* gamma-Ni, (001) facet, 8.7 Å film: DFT (PBE) electron work function 4.94 eV; vs lab value: work function 5.22 eV ((001) face)
* C49 TiSi2 [Cmcm], (001) facet, 8.9 Å film: DFT (PBEsol) electron work function 4.55 eV; vs lab value: TiSi2 (Fddd): work function 4 eV
* Hf2CN [P4/mmm], (110) facet, 9.1 Å film: AM05 electron work function 2.89 eV
* Ta2NbN3 [Imm2], (010) facet, 4.5 Å film: PW91 electron work function 4.02 eV